crystal & symmetry & functional & remark & result \\
\hline
cubic InHgF$_3$ & Pm$\bar{3}$m & DFT-LDA & doubtful & harmonic average of the effective mass of holes over crystal directions 0.766 m_e \\
Ag2CdO4 & I41/a & r2SCAN meta-GGA & doubtful & harmonic average of the effective mass of holes over crystal directions 1.984 m_e \\
trigonal Sc$_3$InAl$_2$N$_6$ & P3m1 & DFT (PBEsol) & - & harmonic average of the effective mass of holes over crystal directions 0.534 m_e; G$_{Hill}$ 144.4 GPa; polycrystalline Young's modulus (Hill) 355.0 GPa; c$_{11}$ 424.1 GPa; c$_{12}$ 131.0 GPa \\
In2Ge2ScGaS6 & C2 & revTPSS & - & harmonic average of the effective mass of holes over crystal directions 0.454 m_e \\
cubic Rb$_3$SeO$_4$F & P$\bar{4}$3m & WC & doubtful & harmonic average of the effective mass of holes over crystal directions 3.451 m_e \\
tetragonal Ca$_4$PSbO & I4mm & r2SCAN meta-GGA & - & harmonic average of the effective mass of holes over crystal directions 0.371 m_e \\
LaAlTe2 & Pm & r2SCAN meta-GGA & - & harmonic average of the effective mass of holes over crystal directions 0.179 m_e \\
rhombohedral MgCd$_4$S$_2$Se$_3$ & R3m & DFT (PBEsol) & - & harmonic average of the effective mass of holes over crystal directions 0.258 m_e; G$_{Hill}$ 16.14 GPa; polycrystalline Young's modulus (Hill) 44.03 GPa; c$_{11}$ 80.75 GPa; c$_{12}$ 43.05 GPa \\
cubic Na$_3$LiH$_4$ & Pm$\bar{3}$m & DFT (PBEsol) & - & harmonic average of the effective mass of holes over crystal directions 0.962 m_e; G$_{Hill}$ 23.07 GPa; polycrystalline Young's modulus (Hill) 53.43 GPa; maximum phonon frequency at Γ (simulation cell) 903.6 1/cm; Hill-averaged Poisson ratio 0.158; polycrystalline longitudinal sound velocity 6.546 km/s \\
cubic Na$_3$SbS$_4$ & P$\bar{4}$3m & LDA+SOC & doubtful & harmonic average of the effective mass of holes over crystal directions 2.566 m_e \\
monoclinic Ba$_2$Y$_2$O$_5$ & C2/m & r2SCAN+D3(BJ)-ATM & - & harmonic average of the effective mass of holes over crystal directions 1.365 m_e \\
orthorhombic InGa$_3$Al$_2$N$_6$ & Pmm2 & DFT-LDA & - & harmonic average of the effective mass of holes over crystal directions 0.856 m_e \\
monoclinic Ag$_2$CdSiSe$_2$S$_2$ & Pc & AM05 & - & harmonic average of the effective mass of holes over crystal directions 0.848 m_e \\
orthorhombic KTlCu$_2$Br$_4$ & I222 & DFT (PBEsol) & - & harmonic average of the effective mass of holes over crystal directions 2.123 m_e; G$_{Hill}$ 5.00 GPa; polycrystalline Young's modulus (Hill) 13.30 GPa; maximum phonon frequency at Γ (simulation cell) 305.9 1/cm; Hill-averaged Poisson ratio 0.329; polycrystalline longitudinal sound velocity 2.002 km/s \\
monoclinic YSc$_3$S$_6$ & Cm & HSE06+D3(BJ) & - & harmonic average of the effective mass of holes over crystal directions 0.904 m_e; G$_{Hill}$ 23.25 GPa; polycrystalline Young's modulus (Hill) 59.97 GPa; maximum phonon frequency at Γ (simulation cell) 370.1 1/cm; ΔE$_{mix}$ vs. P$\bar{3}$m1 Sc$_2$S$_3$ and P$\bar{3}$m1 Y$_2$S$_3$ 15.62 meV per atom; Hill-averaged Poisson ratio 0.289 \\
cubic LiMgZrAu & F$\bar{4}$3m & DFT (PBEsol) & - & harmonic average of the effective mass of holes over crystal directions 0.260 m_e; G$_{Hill}$ 58.69 GPa; polycrystalline Young's modulus (Hill) 145.8 GPa; c$_{11}$ 142.3 GPa; c$_{12}$ 70.02 GPa \\